Simulation summary

Formula  Case  Theory  Remark  Result
clean Co(0001)  surface Co atom (bonded to 9 Co, and to C and O of the adsorbate; 0.1 Å above the adsorbate-free surface's top heavy atom) beside intact adsorbed MeCHO, surface coverage 1.19 nm⁻²  PBEsol ΔSCF on r2SCAN+rVV10 geometries  its calibration, in a metal, may not carry over; about the mean of a spin-split line  core-level Co 2p3/2 binding energy (from the Fermi level, calibrated to one measured line) 778.32 eV
CoSi2(111) without adsorbates, its outer trilayer consisting of one Co plane between two Si planes  -  PBEsol ΔSCF on r2SCAN+rVV10 geometries  its lab check passed, but had no case like this; its calibration, in a metal, may not carry over  core-level Co 2p3/2 binding energy (interior line, in the bulk, from the Fermi level, calibrated to one measured line) 778.59 eV